{"compound": "Gd-doped monoclinic HfO2 (P21/c) with Gd on 6.25% of cation sites and charge-compensating vacancies on 1.56% of O sites", "system": "clamped to the polar phase's (001) plane at -1% biaxial strain, in its own lowest orientation, one quasi-random Hf30Gd2O63 cell", "method": "r2SCAN+rVV10", "average volume per cation [Å³]": 34.16, "average biaxial film stress σ_f (compressive negative) [GPa]": -5.6}
{"compound": "Ge-substituted Pca2₁ ZrO2, 9.38% of cation sites", "system": "stress-free, one quasi-random Zr29Ge3O64 cell, lowest unconstrained path found for polarization reversal in 32 formula units", "method": "r2SCAN+rVV10", "remark": "the polar phase is strongly distorted", "V/N_cation at the transition state [Å³]": 33.79, "computed bandgap (at the transition state) [eV]": 4.53}
{"compound": "polar orthorhombic (Pca21) Hf0.5Zr0.5O2 with Ca on 3.12% of the cation sites and compensating vacancies on 1.56% of the O sites", "system": "(001) film at +3% biaxial strain, one quasi-random Zr16Hf15CaO63 cell, lowest unconstrained path found for polarization reversal in 32 formula units", "method": "r2SCAN+rVV10", "V/N_cation at the transition state [Å³]": 35.23, "computed bandgap (at the transition state) [eV]": 3.94}
{"compound": "polar orthorhombic (Pca21) ZrO2 with Ga on 6.25% of the cation sites, Sc on 6.25% of the cation sites and compensating vacancies on 3.12% of the O sites", "system": "stress-free, one quasi-random Zr28Ga2Sc2O62 cell", "method": "r2SCAN+rVV10", "remark": "the polar phase is strongly distorted", "average volume per cation [Å³]": 33.80, "mean polar shift of the anions from ideal fluorite positions [angstrom]": 0.188}
{"compound": "polar orthorhombic (Pca21) Hf0.5Zr0.5O2 with Mg on 3.12% of the cation sites and compensating vacancies on 1.56% of the O sites", "system": "(001) film at -1% biaxial strain, one quasi-random Zr16Hf15MgO63 cell, uniform polarization reversal with oxygen crossing the cation planes, through Pbcm", "method": "r2SCAN+rVV10", "V/N_cation at the transition state [Å³]": 32.58, "computed bandgap (at the transition state) [eV]": 3.94}
{"compound": "polar Pca2₁ phase of Hf0.5Zr0.5O2 with 12.5 cat.% Ga and compensating vacancies on 3.12% of O sites", "system": "stress-free, one quasi-random Hf14Zr14Ga4O62 cell", "method": "r2SCAN+rVV10", "average volume per cation [Å³]": 33.32, "mean polar shift of the anions from ideal fluorite positions [angstrom]": 0.197}
{"compound": "orthorhombic Pca2_1 Hf0.5Zr0.5O2 with Y and Ge on 6.25% and 3.12% of the cation sites and compensating V_O on 1.56% of the O sites", "system": "stress-free, one quasi-random Zr15Hf14Y2GeO63 cell", "method": "r2SCAN+rVV10", "average volume per cation [Å³]": 33.79, "mean polar shift of the anions from ideal fluorite positions [angstrom]": 0.251}
{"compound": "polar Pca2₁ phase of HfO2 with 3.12 cat.% Ba and compensating vacancies on 1.56% of O sites", "system": "(111) film at +1% biaxial strain, one quasi-random Hf31BaO63 cell, lowest unconstrained path found for polarization reversal in 32 formula units", "method": "r2SCAN+rVV10", "V/N_cation at the transition state [Å³]": 33.54, "computed bandgap (at the transition state) [eV]": 4.62}
{"compound": "wurtzite GaN with 8.33% Sc on the cation sublattice", "system": "(0001) film at -3% biaxial strain, one quasi-random Ga44Sc4N48 cell, lowest unconstrained path found for polarization reversal in 48 formula units", "method": "r2SCAN+rVV10", "V/N_cation at the transition state [Å³]": 22.73, "saddle-point c/a ratio": 1.746, "computed bandgap (at the transition state) [eV]": 2.56}
{"compound": "wurtzite ZnO with Ca on 4.17% of the cation sites", "system": "stress-free, one quasi-random Zn46Ca2O48 cell", "method": "r2SCAN+rVV10", "average volume per cation [Å³]": 23.77, "c/a ratio": 1.604, "mean wurtzite internal parameter u": 0.3810}
{"compound": "wurtzite GaN with Zn on 25% of the cation sites and Ti on 25% of the cation sites", "system": "stress-free, one quasi-random Ga24Zn12Ti12N48 cell, lowest unconstrained path found for polarization reversal in 48 formula units", "method": "r2SCAN+rVV10", "V/N_cation at the transition state [Å³]": 23.81, "saddle-point c/a ratio": 1.619, "computed bandgap (at the transition state) [eV]": 1.46}
{"compound": "polar Pca2₁ phase of Hf0.5Zr0.5O2 with 6.25 cat.% Er and compensating vacancies on 1.56% of O sites", "system": "(001) film at 0% biaxial strain, one quasi-random Hf15Zr15Er2O63 cell", "method": "r2SCAN+rVV10", "average volume per cation [Å³]": 33.83, "mean polar shift of the anions from ideal fluorite positions [angstrom]": 0.272, "average biaxial film stress σ_f (compressive negative) [GPa]": 0.0}
{"compound": "zinc blende Ga0.75Sc0.25N with Y on 4.17% of the cation sites", "system": "stress-free, one quasi-random Ga34Sc12Y2N48 cell", "method": "r2SCAN+rVV10", "average volume per cation [Å³]": 24.57}
{"compound": "strontium-doped Hf0.5Zr0.5O2, antipolar orthorhombic phase (Pbca), 9.38% of cation sites doped, 4.69% of oxygen sites vacant as compensation", "system": "stress-free, one quasi-random Zr15Hf14Sr3O61 cell", "method": "r2SCAN+rVV10", "average volume per cation [Å³]": 34.33}
{"compound": "wurtzite AlN with 16.7% Cr on the cation sublattice", "system": "stress-free, one quasi-random Al40Cr8N48 cell, lowest unconstrained path found for polarization reversal in 48 formula units", "method": "r2SCAN+rVV10", "remark": "an electronic state is unsure", "V/N_cation at the transition state [Å³]": 21.48, "saddle-point c/a ratio": 1.584, "computed bandgap (at the transition state) [eV]": 0.30}
{"compound": "Ce-doped tetragonal ZrO2 (P42/nmc) with 12.5% of the cation sites substituted", "system": "stress-free, one quasi-random Zr28Ce4O64 cell", "method": "r2SCAN+rVV10", "average volume per cation [Å³]": 34.37}
{"compound": "tetragonal (P42/nmc) phase of Hf0.5Zr0.5O2 doped with Bi on 12.5% of cation sites, with 3.12% of the O sites vacant for charge compensation", "system": "stress-free, one quasi-random Hf14Zr14Bi4O62 cell", "method": "r2SCAN+rVV10", "remark": "the tetragonal cell is distorted, and is tetragonal only on average", "average volume per cation [Å³]": 34.25}
{"compound": "wurtzite Al0.67Sc0.33N with B on 16.7% of the cation sites", "system": "(0001) film at -3% biaxial strain, one quasi-random Al24Sc16B8N48 cell, lowest unconstrained path found for polarization reversal in 48 formula units", "method": "r2SCAN+rVV10", "V/N_cation at the transition state [Å³]": 21.64, "saddle-point c/a ratio": 1.643, "computed bandgap (at the transition state) [eV]": 2.50}
{"compound": "wurtzite Al0.67Sc0.33N with 2.08% B on the cation sublattice", "system": "stress-free, one quasi-random Al31Sc16BN48 cell, lowest unconstrained path found for polarization reversal in 48 formula units", "method": "r2SCAN+rVV10", "V/N_cation at the transition state [Å³]": 23.03, "saddle-point c/a ratio": 1.502, "computed bandgap (at the transition state) [eV]": 3.18}
{"compound": "scandium-doped ZrO2, antipolar orthorhombic phase (Pbca), 12.5% of cation sites doped, 3.12% of oxygen sites vacant as compensation", "system": "stress-free, one quasi-random Zr28Sc4O62 cell", "method": "r2SCAN+rVV10", "average volume per cation [Å³]": 33.62}
{"compound": "wurtzite ZnO with 16.7% Mg on the cation sublattice", "system": "(0001) film at +3% biaxial strain, one quasi-random Zn40Mg8O48 cell, lowest unconstrained path found for polarization reversal in 48 formula units", "method": "r2SCAN+rVV10", "V/N_cation at the transition state [Å³]": 23.89, "saddle-point c/a ratio": 1.496, "computed bandgap (at the transition state) [eV]": 1.67}
{"compound": "Ca-doped rocksalt ZnO with 33.3% of the cation sites substituted", "system": "stress-free, one quasi-random Zn32Ca16O48 cell", "method": "r2SCAN+rVV10", "average volume per cation [Å³]": 21.91}
{"compound": "rock salt Al0.83Sc0.17N with Lu on 16.7% of the cation sites", "system": "stress-free, one quasi-random Al32Sc8Lu8N48 cell", "method": "r2SCAN+rVV10", "average volume per cation [Å³]": 19.44}
{"compound": "orthorhombic Pca2_1 Hf0.5Zr0.5O2 with Y and Sc on 6.25% and 6.25% of the cation sites and compensating V_O on 3.12% of the O sites", "system": "stress-free, one quasi-random Hf14Zr14Y2Sc2O62 cell, uniform polarization reversal with oxygen crossing the cation planes, through Pbcm", "method": "r2SCAN+rVV10", "remark": "the polar phase is strongly distorted", "V/N_cation at the transition state [Å³]": 33.62, "computed bandgap (at the transition state) [eV]": 4.06}
{"compound": "Zn/Si co-substituted AlN in the layered hexagonal phase, kept flat, with cation-site fractions of 8.33% and 8.33%, respectively", "system": "clamped to the wurtzite phase's (0001) plane at +2% biaxial strain, one quasi-random Al40Zn4Si4N48 cell", "method": "r2SCAN+rVV10", "average volume per cation [Å³]": 18.83, "c/a ratio": 1.375, "average biaxial film stress σ_f (compressive negative) [GPa]": -19.3}
{"compound": "polar Pca2₁ phase of ZrO2 with 3.12 cat.% Sr and compensating vacancies on 1.56% of O sites", "system": "(001) film at -3% biaxial strain, one quasi-random Zr31SrO63 cell, lowest unconstrained path found for polarization reversal in 32 formula units", "method": "r2SCAN+rVV10", "V/N_cation at the transition state [Å³]": 32.89, "computed bandgap (at the transition state) [eV]": 4.12}
{"compound": "polar orthorhombic (Pca21) HfO2 with Al on 6.25% of the cation sites and compensating vacancies on 1.56% of the O sites", "system": "(111) film at -2% biaxial strain, one quasi-random Hf30Al2O63 cell", "method": "r2SCAN+rVV10", "remark": "the polar phase is strongly distorted", "average volume per cation [Å³]": 32.57, "mean polar shift of the anions from ideal fluorite positions [angstrom]": 0.182, "average biaxial film stress σ_f (compressive negative) [GPa]": -4.7}
{"compound": "tetragonal Hf0.5Zr0.5O2:Lu,Ta (P42/nmc, 12.5% Lu and 12.5% Ta relative to all cations)", "system": "stress-free, one quasi-random Hf12Zr12Lu4Ta4O64 cell", "method": "r2SCAN+rVV10", "average volume per cation [Å³]": 33.49}
{"compound": "Ti-doped tetragonal Hf0.5Zr0.5O2 (P42/nmc) with 12.5% of the cation sites substituted", "system": "clamped to the polar phase's (111) plane at 0% biaxial strain, in its own lowest orientation, one quasi-random Hf14Zr14Ti4O64 cell", "method": "r2SCAN+rVV10", "remark": "the tetragonal cell is distorted, and is tetragonal only on average", "average volume per cation [Å³]": 33.37, "average biaxial film stress σ_f (compressive negative) [GPa]": 0.5}
{"compound": "antipolar orthorhombic (Pbca) Hf0.5Zr0.5O2 with Al on 6.25% of the cation sites, compensating vacancies on 1.56% of the O sites and uncompensated vacancies on 1.56% of the O sites", "system": "stress-free, one quasi-random Hf15Zr15Al2O62 cell", "method": "r2SCAN+rVV10", "average volume per cation [Å³]": 32.82}
{"compound": "polar Pca2₁ phase of Hf0.5Zr0.5O2 with 18.8 cat.% La and compensating vacancies on 4.69% of O sites", "system": "stress-free, one quasi-random Hf13Zr13La6O61 cell", "method": "r2SCAN+rVV10", "remark": "the polar phase is strongly distorted", "average volume per cation [Å³]": 35.39, "mean polar shift of the anions from ideal fluorite positions [angstrom]": 0.147}
{"compound": "HfO2 (T phase, P42/nmc symmetry)", "system": "clamped to the polar phase's (111) plane at 0% biaxial strain, in its own lowest orientation", "method": "r2SCAN+rVV10", "average volume per cation [Å³]": 32.97, "average biaxial film stress σ_f (compressive negative) [GPa]": 0.0}